Calculations on Ca₂HfO₄ in Pbam, No. 55 with r2SCAN yield a B0 of 138 GPa.